Simulation summary

Formula & Space group & System & Theory & Remark & Result \\
\hline
a-Si$_3$N$_4$ with 4.3 NH$_2$/nm² and 4.3 NH/nm² & - & etch step (*N)3Si(NH2) + HF(g) + HF(g) → (*N)3SiF + HF(g) + NH3(g) (HF replacing NH2, with a second HF as the proton's relay), Si site, reactant r(Si-N) = 1.72, 1.75, 1.77, 1.77 Å, rupture of the 1.72 Å bond, A$_{cell}$ = 1.16 nm² & HSE06-D3(BJ)//r2SCAN+rVV10 & r2SCAN+rVV10 missed its lab check on barriers; a higher saddle may lie on the way; its edge-sharing tetrahedra may be unusually reactive; one patch of a glass that a learned potential made; one site of one small amorphous model; the saddle covers only a later part of the step; the saddle covers only part of the step; the surface is metastable, as it has a lower form & E(TS) − E(adsorbed products) 1.29 eV \\
dissociation of adsorbed SiCl$_3$CH$_2$CHCH$_2$ into adsorbed CH$_2$CHCH$_2$ and SiCl$_3$ on Ni/Si-terminated NiSi(010) (lattice parameters b < a < c) & - & - & RPBE//rev-vdW-DF2 & DFT didn't follow the whole path & energy barrier for the surface reaction from the adsorbed initial state 1.35 eV; TS energy vs. gas-phase reactant 0.65 eV \\
monoclinic zirconium(IV) oxide & P2$_1$/c, monoclinic & $\mathrm{C_{O}}$–$\mathrm{Ga_{Zr}}$ pair, global-minimum configuration found for each charge state & HSE06 hybrid DFT & not checked against measurements & (+2/+1) level relative to the valence band maximum 3.19 eV; dε(+2/+1)/dP, referenced to the VBM -14 meV/GPa; pressure derivative of the (+2/+1) level depth below the conduction-band minimum 11 meV/GPa \\
HfAl$_2$O$_5$ in non-crystalline form & - & reaction Hf-O + H2 → Hf-H + H-O of one molecule with one Hf-O bond, for a single typical 2.11 Å bond, target Hf 7-fold coordinated by O, leaving O attached to 2 Al and 1 Hf at 100° and 101° to the bond & r2SCAN+rVV10 & this method missed its lab check on reaction energies; a learned potential made the glass; other bonds change too; the search is unsure in glasses with a metal; the attacked bond doesn't fully break & reaction free energy ΔG (T = 25 °C, p = 1 bar for each gas) 2.81 eV; reaction free energy ΔG (T = 400 °C, p = 1 bar for each gas) 3.31 eV; reaction free energy ΔG (T = 900 °C, p = 1 bar for each gas) 4.00 eV \\
H-passivated InN(000$\bar{1}$) & - & reaction GaCl(g) + H* → GaHCl* (insertion in a surface bond) at a surface N atom, 75% H coverage of the top-layer atoms, lateral cell area 1.30 nm² & RPBE//r2SCAN+rVV10 & not checked against measurements & adsorption energy prior to reaction, negative for binding -0.83 eV; reaction energy relative to the separated reactants 0.11 eV \\
TiSi$_2$O$_6$ in non-crystalline form & - & reaction Ti-O + NH3 → Ti-NH2 + H-O of one molecule with one Ti-O bond, attack at Ti 6-fold coordinated by O, leaving O 3-fold coordinated by Ti at 92° and 98° to the reacting bond, one 2.18 Å bond chosen for low product energy & transition-state theory on r2SCAN+rVV10 & not checked against measurements; a learned potential made the glass; other bonds change too; the search is unsure in glasses with a metal; no tunnelling or back reaction & log10 of the rate in s⁻¹, normalized per bond, at the equilibrium gas loading for 1 bar and 400 °C 3.7; log10 of the rate in s⁻¹, normalized per bond, at the equilibrium gas loading for 1 bar and 900 °C 4.3 \\
interstitial H in amorphous In-Al-Zn oxide (In:Al:Zn = 3:1:2) & - & 154-atom sample no. 1 & HSE06 (relaxed in HSE06) & a learned potential made the glass; the activation energy is too high, to judge by measurements on In-Ga-Zn oxides & migration energy for long-range transport measured from the global-minimum site, charge state +1 1.31 eV \\
a-Al$_2$O$_3$-coated a-InGaZn$_4$O$_7$ & - & In atom (bonded to 6 O at 2.13 to 2.31 Å; bonded to the added O; 0.7 Å into the amorphous InGaZn4O7 from the interface) at interstitial O (charge 0; 1.4 Å into the amorphous Al2O3 from the interface) in a stack & PBEsol ΔSCF on HSE06 geometries & atoms' shifts narrowly missed their lab check; one small model of the interface; includes a wider rearrangement of the stack; atoms move off their sites & E$_B$(In 3d, with defect) − E$_B$(In 3d, same atom without defect) -0.03 eV; In 3d core-level shift in the initial-state approximation, with respect to the same atom in the absence of the defect -0.02 eV; core-hole screening contribution to the In 3d shift with respect to the same atom in the absence of the defect -0.01 eV \\
dissociation CH$_3$OH* → CH$_2$OH* + H* on the Mo(110) surface precovered with 1.1 toluene molecules per nm² & - & A = 1.75 nm² & RPBE//rev-vdW-DF2 & not checked against measurements & reaction energy relative to isolated adsorbed species, without coadsorbate interactions -0.06 eV \\
gaseous Ru(CO)3(PMe3) & - & name: tricarbonyl(trimethylphosphine)ruthenium & G0W0@ωB97X-D3(BJ)//ωB97X-D3(BJ) & not checked against measurements & BE of occupied level 1 (levels counted from the highest, degeneracies grouped) 7.4 eV; BE of occupied level 2 (levels counted from the highest, degeneracies grouped) 8.2 eV; BE of occupied level 3 (levels counted from the highest, degeneracies grouped) 9.1 eV; BE of occupied level 4 (levels counted from the highest, degeneracies grouped) 10.3 eV; BE of occupied level 5 (levels counted from the highest, degeneracies grouped) 12.6 eV; BE of occupied level 6 (levels counted from the highest, degeneracies grouped) 14.0 eV \\
a-In–Ga–Zn–O with cation ratio In:Ga:Zn = 2:3:1 & - & O atom (bonded to 3 Ga; 3.60 Å from the defect) at interstitial H (charge +1; as a hydroxyl; nearest metals Ga at 2.5 Å, Ga at 2.6 Å, Ga at 2.6 Å, Zn at 2.7 Å and In at 2.8 Å) & r2SCAN meta-GGA & not checked against measurements; a learned potential made the glass; without the cell's charged background, about 0.2 eV higher per unit of positive charge; with the core hole its sign may differ & O 1s XPS binding energy shift (initial-state approximation) referenced to the mean of all O sites in the defect-free film 0.34 eV; ΔE$_B$(O 1s, initial state) with respect to the same site in the defect-free cell 0.15 eV \\
reaction AlCl3* → AlCl2* + Cl* on Al-terminated RuAl(100) precovered with 2.5 Me-amd per nm² & - & 1.61 nm² cell, Me-amd: N,N'-dimethylacetamidinate & rev-vdW-DF2 & this method missed its lab check on clean surfaces' barriers; the barrier may be too high, as the path starts above the reactants' lowest state; the saddle has no imaginary mode on a rigid slab; the clean surface's cell may differ in width; the clean surface's value is doubtful & transition-state destabilisation relative to the clean surface, both energies referenced to the gas (positive = less stable) 0.08 eV \\
surface reaction CHNH$_2$* → NH$_2$* + CH* on η2 CuAl(001) (Al/Cu termination, b < c < a setting) & - & - & harmonic transition-state theory on r2SCAN+rVV10//rev-vdW-DF2 & the same calculation in rev-vdW-DF2 missed its lab check on barriers & log10 k$_{fwd}$ (s⁻¹) at 200 °C 3.8; log10 k$_{fwd}$ (s⁻¹) at 300 °C 5.6; log10 k$_{fwd}$ (s⁻¹) at 400 °C 6.9; log10 of the reverse reaction rate per site in s⁻¹ at unit coverages and 300 °C -3.5 \\
Pt(111) (clean surface) & - & ordered monolayer of the carboxylic acid C11H5F17O2 (R-COOH → RCOO* + ½ H2, R = 1H,1H,2H,2H-perfluorodecyl), surface density 2.5 molecules per nm², 1 in each cell & rev-vdW-DF2 & - & gauche defect count of the molecular tails 0 per cell; number of adsorbate–surface bonds averaged over the molecules 2 per molecule; mean O_ads–Pt_surf bond length 2.12 Å \\
SiO$_2$(101) (α-cristobalite, 4.9 single silanols/nm²) & - & band of the bend of OH bonded to Si (mixed with the Si-O stretch of OH bonded to Si; motion of the slab's own bonds; the lower in wavenumber of 2 such; 2 modes per cell) at the reacting site after the step Hf-O-H* + HfCl4 → Hf-O-HfCl3* + HCl (earlier: HfCl4 binds at O-H and loses Cl as HCl, then H2O replaces the grafted group's Cl with OH, releasing HCl (three times)), simulation cell of 1.6 nm² & rev-vdW-DF2 & not checked against measurements; the product may have lower forms & infrared intensity per cell for polarization perpendicular to the surface 52 km/mol \\
the gas-phase ligand exchange ReF6 + SiH(CH3)3 → ReHF5 + SiF(CH3)3 & - & - & PW6B95-D3(BJ)//ωB97X-D3(BJ) & not checked against measurements; strong spin-orbit coupling is left out & 298 K reaction enthalpy -67.9 kJ mol⁻¹ \\